Task: estimate the mTASK result for AgCd2InSe4 in Cm (remark: doubtful).
Answer: hole effective mass (harmonic mean over directions) 0.428 mₑ

Q: What does rVV10 give for stannous selenide in P21/m (uniaxial ε_[100] = -3%, ε⊥ = 0) (remark: doubtful: the gap is so narrow that the bands may be inverted)?
A: The hole effective mass (harmonic mean over directions) is 0.095 mₑ.
Experiment gives unstrained SnSe (orthorhombic, Pnma) a hole mass of 0.15 m_e (density-of-states).